First-principles data

Compound; Case; Functional; Minimum K–S interatomic distance in charge state +1 [Å]
1T-hafnium disulfide; K interstitial (K_i); DD-RSH-CAM; 2.76